| Formula | Method | Remark | Thermochemical threshold energy at 0 K [eV] |
|---|---|---|---|
| SiH⁻ formation by electron attachment to gas-phase Si(O)H with loss of a neutral oxygen atom | ωB97M-V//ωB97X-D3(BJ) | not checked against measurements | 4.84 |
| the gas-phase ion-pair formation e⁻ + Rh(MeCp)(C2H4) → Rh(MeCp)⁻ + C2H4⁺ + e⁻ | PBE0-D3(BJ)//ωB97X-D3(BJ) | not checked against measurements | 11.55 |
| gas-phase DEA reaction WOBr2 + e⁻ → WBr2 + O⁻ | B2GP-PLYP-D3(BJ)//ωB97X-D3(BJ) | not checked against measurements; a ground state's spin is unsure | 6.54 |
| gas-phase dissociative electron attachment e⁻ + B(iPr)Cl2 → BCl2⁻ + iPr | r²SCAN-D4//ωB97X-D3(BJ) | not checked against measurements | 2.71 |
| gas-phase DEA reaction IrH2Cl2 + e⁻ → IrHCl2 + H⁻ | ωB97M-V//ωB97X-D3(BJ) | not checked against measurements | 1.94 |
| gas-phase dissociative electron attachment e⁻ + AlCl2(OtBu) → AlCl2⁻ + OtBu | r²SCAN-D4//ωB97X-D3(BJ) | not checked against measurements | 2.58 |
| the gas-phase dissociative ionization e⁻ + SiMe2(NEt2) → SiMe2⁺ + NEt2 + 2 e⁻ | B2GP-PLYP-D3(BJ)//ωB97X-D3(BJ) | not checked against measurements | 10.58 |
| gas-phase dissociative ionization e⁻ + Si(OH)(OEt) → Si(OEt)⁺ + OH + 2 e⁻ | ωB97M-V//ωB97X-D3(BJ) | not checked against measurements | 11.29 |